We ran r2SCAN+rVV10 on a single carbon atom on the (100) face of tantalum and found that its distance to the nearest Ta atom (at its lowest site) is 2.20 Å, its height above the clean surface's outermost atom (at its lowest site) is 0.61 Å, its Bader charge (at its lowest site) is -1.85 e and its magnitude of its Hirshfeld spin moment (at its lowest site) is 0.00 μB.